Mn2SeTe in Pmmn, +3% equibiaxial strain in (001), other strain components zero by r2SCAN (remark: not the ground state) -> net moment 2.50 μB per atom
Co2Ni9As in P4/mmm by MGGAC -> net moment 0.80 μB per atom
Mn2FeAl in Fm-3m by PBEsol (remark: not the ground state) -> net moment 1.72 μB per atom
NpNi2Si2 in I4/mmm by r2SCAN -> net moment 0.04 μB per atom
KNp2Te6 in Immm, +3% equibiaxial strain in (001), other strain components zero by PBEsol (remark: doubtful: the k-mesh, or the interpolation on it, may be too coarse) -> net moment 0.70 μB per atom
Co7Sn in Fm-3m, +2.4% uniaxial strain along [110], other dimensions held by LAK -> net moment 1.56 μB per atom
Ba3V2O3S4 in P6_3 by BEEF-vdW -> net moment 0.17 μB per atom
MnFeF6 in R-3 by HSE06 (remark: not the ground state) -> net moment 1.12 μB per atom
Mg4CoCu3 in P4/mmm by HSE06 -> net moment 0.22 μB per atom
CoNi5O8 in F-43m, +2% biaxial strain in the (111) plane, other dimensions held by r2SCAN (remark: doubtful: the cells may be in different spin or electronic states, so their differences needn't come from the stated change) -> net moment 0.73 μB per atom
VNi3 in P63/mmc, on the lattice of VCu3 by LDA -> net moment 0.00 μB per atom
cubic Laves phase ScCo2 by OFR2 -> net moment 0.58 μB per atom
double perovskite LiLa2RuO6, +2.4% equibiaxial strain in (001), other strain components zero by r2SCAN -> net moment 0.30 μB per atom
Mo3Pt3Co2 in Pmm2, shear strain of +1.5% between the [001] and [100] directions by PBEsol -> net moment 0.36 μB per atom
O in P41212, at 2 GPa by PBEsol+D3 -> net moment 1.00 μB per atom
Hf2MnNi3 in R-3m, ↑↑↓↓ spin order by r2SCAN -> net moment 0.00 μB per atom
CuSnO2 in C2/m by optB88-vdW -> net moment 0.00 μB per atom
TlCdCrBr6 in P312, on the lattice of TlCdCrCl6 by PBEsol -> net moment 0.33 μB per atom
FePb2SeTe2 in C2/m by PBEsol -> net moment 0.00 μB per atom
PtMn in P4/mmm, (100) biaxial strain, ε = +1% by AM05 -> net moment 0.00 μB per atom
MoFe4Au in F-43m, (001) biaxial strain, ε = +1% by r2SCAN (remark: doubtful) -> net moment 1.38 μB per atom
Fe4GaAl5 in P4/mmm, AFM, alternating (110) planes by HSE06 -> net moment 0.00 μB per atom
CaScMn2Ge2 in P-3m1, spins up-up-down by PBEsol -> net moment 0.38 μB per atom
Ni5Sn in R32, ferromagnetic by r2SCAN -> net moment 0.27 μB per atom
Fe4PtPd3 in C2/m by r2SCAN -> net moment 1.73 μB per atom
TiCo7 in P-6m2 by PBEsol (remark: doubtful) -> net moment 1.03 μB per atom
Fe2Al in P-3m1 by revTPSS -> net moment 1.48 μB per atom
NiAs-type CrS, at the lattice parameters of NbS by MVS -> net moment 1.97 μB per atom
AmNTe in P4/nmm by rVV10+SOC -> net moment 1.47 μB per atom
Fe2PtNiN in P4/mmm, under 15 GPa by r2SCAN -> net moment 1.30 μB per atom
Mo2NiCo in P4/mmm, at the lattice parameters of Mo2RhCo by v2-sregTM -> net moment 0.19 μB per atom
Fe3Pt2Pd3 in P-4m2, +4.5% biaxial strain in the (001) plane by LDA -> net moment 1.31 μB per atom